Simulation summary

- trigonal V$_{2}$Au$_{4}$O$_{7}$ (P$\bar{3}$m1, trigonal): PBE (remark: doubtful) mean density of states in a window of roughly ±0.4 eV centred on E$_{F}$ 0.333 states/eV per atom
- Ti3Co3PbSi2 (P-62m): optB86b-vdW V/N 14.3 Å³ per atom
- TaNb2P3 (C2/m): WC mean density of states in a window of roughly ±0.4 eV centred on E$_{F}$ 0.600 states/eV per atom
- GaVC2 (P63mc, #186): PBEsol unit cell dimension a 3.294 Å, unit cell dimension c 10.00 Å, theoretical density 5.113 g/cc, ⟨d$_{NN}$⟩ 1.906 Å